* Fm3̄m Cs₂TeCl₆(111) deposited on P6₃/mmc MoTe₂(0001): r²SCAN+rVV10 with HSE06 band edges band offset VBM(Cs₂TeCl₆) − VBM(MoTe₂) -1.49 eV, band offset CBM(Cs₂TeCl₆) − CBM(MoTe₂) 0.49 eV
* I-42d CuAlTe2(110) on F-43m InAs(110), fit 3: r²SCAN+rVV10 (remark: this method missed its lab check) band offset VBM(CuAlTe₂) − VBM(InAs) 0.25 eV, band offset CBM(CuAlTe₂) − CBM(InAs) 1.79 eV
* Cmc2₁ Gd₃GaO₆(110) deposited on P3̄m1 CaMg₂Sb₂(101̄1): r²SCAN+rVV10 with HSE06 band edges (remark: 4f levels left out) band offset VBM(Gd₃GaO₆) − VBM(CaMg₂Sb₂) -3.55 eV, band offset CBM(Gd₃GaO₆) − CBM(CaMg₂Sb₂) 0.60 eV
* R-3 La4Ti3O12(0001) on C2/c SnNb2O6(100): r²SCAN+rVV10 with HSE06 band edges band offset VBM(La₄Ti₃O₁₂) − VBM(SnNb₂O₆) -1.13 eV, band offset CBM(La₄Ti₃O₁₂) − CBM(SnNb₂O₆) 0.88 eV
* Pnma YScO₃(001) deposited on P4̄m2 AlInAs₂(100) [zincblende (110)]: r²SCAN+rVV10 with HSE06 band edges band offset VBM(YScO₃) − VBM(AlInAs₂) -3.39 eV, band offset CBM(YScO₃) − CBM(AlInAs₂) 1.52 eV
* P63/mmc SrCuAs(10-10) on F-43m SiGe(110): r²SCAN+rVV10 with HSE06 band edges band offset VBM(SrCuAs) − VBM(SiGe) 0.46 eV, band offset CBM(SrCuAs) − CBM(SiGe) -0.03 eV
* F4̄3m GaSb(110) deposited on P4̄m2 AlInAs₂(100) [zincblende (110)], lattice match 3: r²SCAN+rVV10 with HSE06 band edges (remark: this method missed its lab check) band offset VBM(GaSb) − VBM(AlInAs₂) 0.85 eV, band offset CBM(GaSb) − CBM(AlInAs₂) 0.07 eV
* I4̄2d CuAlSe₂(110) deposited on I4̄2d MgGeP₂(110): r²SCAN+rVV10 with HSE06 band edges (remark: not checked against measurements) band offset VBM(CuAlSe₂) − VBM(MgGeP₂) 0.06 eV, band offset CBM(CuAlSe₂) − CBM(MgGeP₂) 0.28 eV